Simulation summary

Calculations on Pb5Se4Te (space group Immm) with r2SCAN meta-GGA yield a cell volume per atom of 30.6 A^3/atom.